beta-gallium oxide, N interstitial, 1 × 10²⁰ cm⁻³ neutral defects, each with 1 unpaired spin by PBEsol (partly with r2SCAN force constants) + T-matrix and Boltzmann transport (remark: the same calculation in r2SCAN missed its lab check; leaves out scattering by the defect's spin or reorientation; the longest shear waves are probably too slow) => average phonon-defect scattering rate at 1 THz 0.29 ns⁻¹
indium phosphide, B substitutional on P, charge state 0, 2 unpaired spins, defect concentration 1e20 cm⁻³ by HSE06 (partly with r2SCAN force constants) + T-matrix and Boltzmann transport (remark: the same calculation in r2SCAN missed its lab check; leaves out scattering by the defect's spin or reorientation; rough, as its electronic state depends on the k-points) => average phonon-defect scattering rate at 0.5 THz 10 ns⁻¹, average phonon-defect scattering rate at 1 THz 72 ns⁻¹, average phonon-defect scattering rate at 1.5 THz 35 ns⁻¹, average phonon-defect scattering rate at 2 THz 46 ns⁻¹, average phonon-defect scattering rate at 3 THz 51 ns⁻¹
indium gallium zinc oxide (R3m), Pt substitutional on Ga, ordered model, q = -1, Pt relaxed off-site, without phonon–carrier scattering, n_def = 1×10²⁰ cm⁻³ by r2SCAN + T-matrix and Boltzmann transport (remark: this method missed its lab check on dopants that give free carriers; the defect's scattering is probably a little low; the real, disordered material conducts heat much less well) => average phonon-defect scattering rate at 0.5 THz 0.058 ns⁻¹, average phonon-defect scattering rate at 1 THz 1.2 ns⁻¹, average phonon-defect scattering rate at 1.5 THz 9.2 ns⁻¹, average phonon-defect scattering rate at 2 THz 63 ns⁻¹, average phonon-defect scattering rate at 3 THz 81 ns⁻¹, average phonon-defect scattering rate at 4 THz 91 ns⁻¹
4H-SiC (P63mc), Cd on C's site, 4H polytype, hexagonal (h) C site, neutral, 2 unpaired electrons, 1e20 defects/cm³ by HSE06 (partly with r2SCAN force constants) + T-matrix and Boltzmann transport (remark: the same calculation in r2SCAN missed its lab check; leaves out scattering by the defect's spin or reorientation; from a small supercell, whose images affect the defect strongly) => average phonon-defect scattering rate at 2 THz 5.2 ns⁻¹, average phonon-defect scattering rate at 3 THz 590 ns⁻¹, average phonon-defect scattering rate at 4 THz 70 ns⁻¹, average phonon-defect scattering rate at 6 THz 120 ns⁻¹, average phonon-defect scattering rate at 8 THz 190 ns⁻¹, average phonon-defect scattering rate at 12 THz 160 ns⁻¹